* amorphous SiO2 with 4.1 OH/nm², reaction [C2H3O2]* + Ru(dmpd)2 → dmpd* + [C2H3O2]Ru(dmpd) (Ru(dmpd)2 = bis(2,4-dimethylpentadienyl)ruthenium) at a full inhibitor layer of acetic acid (bound by AcOH + OH* → C2H3O2* + H2O; 3.4 per nm²), simulation cell cross-section 1.45 nm²: rev-vdW-DF2//r²SCAN+rVV10 (remark: not checked against measurements; one patch of a glass that a learned potential made; the by-product is still bonded; the slab has a lower form) reaction energy (from the separated reactants to an intermediate that still holds the by-product) 0.19 eV
* In2O3 with an amorphous structure, In atom (bonded to 4 O at 2.03 to 2.08 Å), defect-free, melt-quenched sample 2: r²SCAN (remark: such values missed their lab check, which had only other elements; a learned potential made the glass) quadrupole coupling C_Q of ¹¹⁵In 295 MHz, field-gradient asymmetry η 0.32
* Ga,Ta-codoped polar orthorhombic ZrO2 (Pca2₁) with 3.12% Ga and 3.12% Ta on the cation sites, zero pressure, single Zr30GaTaO64 SQS realization, uniform (no nucleation or domain walls) switching via Pbcm with through-plane O displacement past the cations: r²SCAN+rVV10 volume per cation site (at the transition state) 32.83 Å³, calculated band gap (at the transition state) 4.22 eV
* cation–anion codoped Pca2₁ HfO2 (Al on 6.25% of cation sites, F on 3.12% of anion sites), 0 GPa, Hf30Al2O62F2 quasirandom supercell, single configuration, single domain, 1-axis on the long axis, 3-axis on the polarization vector as defined from cubic fluorite: PBEsol (remark: not checked against measurements) elastic constant C44 65 GPa, elastic constant C55 68 GPa, elastic constant C66 115 GPa
* RuH(PF3)3(g) dissociating to RuH(PF3)2(g) and PF3(g): PBE0-D3(BJ)//ωB97X-D3(BJ) (remark: not checked against measurements) bond dissociation energy at 0 K 1.75 eV
* TiN(001)/a-Al2O3/TiN(001) (+5.2 O/nm²), O atom (bonded to 3 Al at 1.91 to 2.00 Å and 1 Ti at 2.04 Å; 2.0 Å into the amorphous Al2O3 from the electrode's outer plane) in a stack: r²SCAN ΔSCF (remark: atoms' shifts narrowly missed their lab check; one small model of the interface; the stack has a lower, rebuilt form; the oxide's binding energies are probably too high) core-level O 1s binding energy (from the Fermi level, calibrated to one measured line) 530.79 eV
* wurtzite ZnO [P63mc], N on O's site next to a vacancy of O, charge -1, atom: Zn with 1 N at 1.91 Å and 2 O at 2.02 Å, 1.8 Å from the defect: HSE06 ΔSCF on r²SCAN geometries (remark: such values missed their lab check, which had only other elements) core-level Zn 2p binding-energy shift (relative to the perfect crystal) -0.57 eV
* amorphous Ga-Zn oxide (Ga:Zn = 1:2), Zn atom (neighbours O at 1.95, 1.95, 1.97 and 2.02 Å; nearest metal Zn at 2.77 Å; 4.14 Å from the defect) at an O vacancy (charge +1; the missing O was bonded to 1 Ga and 2 Zn; nearest metals Ga at 1.7 Å, Zn at 1.9 Å, Zn at 2.3 Å, Ga at 3.0 Å and Ga at 3.5 Å): HSE06 on r²SCAN geometries (remark: a learned potential made the glass; this form is never the stable one in HSE06) net s spin on the atom (in its PAW sphere) 0.001 electrons, net p spin on the atom (in its PAW sphere) 0.000 electrons, net d spin on the atom (in its PAW sphere) 0.001 electrons
* gas-phase dissociative ionization e⁻ + Ti(SiMe3)Cl3 → Ti(SiMe3)Cl2⁺ (rearranged) + Cl + 2 e⁻: r²SCAN-D4//ωB97X-D3(BJ) (remark: not checked against measurements; a ground state's spin is unsure) thermochemical threshold energy at 0 K 11.54 eV
* Al3Ti [I4/mmm], randomly placed interstitial O atoms, D022 structure, 3.1 per 100 lattice sites: PBEsol root-mean-square displacement of the atoms from their lattice sites 0.08 Å, largest principal strain against the perfect crystal at equal volume (in any cell, uncertain by up to 2 points) 0.7 %, mean number of Al neighbors of an interstitial 2.9, mean number of Ti neighbors of an interstitial 2
* orthorhombic antipolar Hf0.5Zr0.5O2 (space group No. 61, Pbca) containing calcium on 3.12% of its cation sites and charge-balancing oxygen vacancies on 1.56% of its O sites, in-plane cell vectors of the polar phase's (001) plane scaled by -3% biaxial strain, own orientation of lowest energy, one special quasi-random Zr16Hf15CaO63 cell: HSE06 on r²SCAN+rVV10 geometries (remark: not checked against measurements) highest filled level relative to the polar Pca21 film's (aligned at the anions) -0.21 eV, lowest empty level relative to the polar Pca21 film's (aligned at the anions) 0.08 eV
* amorphous In-Ga-Zn oxide (In:Ga:Zn = 1:2:1), H atom (of a hydroxyl; nearest O at 0.969 and 2.30 Å; its O has Ga at 2.05 Å (which has 5 O), In at 2.15 Å (3 O)) at interstitial H (charge -1; as a hydroxyl; nearest metals Ga at 2.4 Å, In at 2.5 Å, Ga at 3.0 Å, In at 3.3 Å and Ga at 3.3 Å): HSE06 on r²SCAN geometries (remark: such values missed their lab check, which had only other elements; a learned potential made the glass; metals trap two of the electrons, and in HSE06 such forms are almost never as stable as charge +1; includes a lasting rearrangement of the glass) quadrupole coupling C_Q of ²H 0.294 MHz, field-gradient asymmetry η 0.05